Computed values

Formula, Symmetry, Case, Theory, Superconducting critical temperature Tc from the isotropic Eliashberg equations [K]
Mg2NbB6, P6/mmm, spin-orbit: if heavy, isotropic Eliashberg theory in r2SCAN, 0.5